At the HSE06 hybrid DFT level, MnGa2I2Cl6 (No. 12) shows a largest sphere-integrated Mn moment magnitude of 4.51 μB.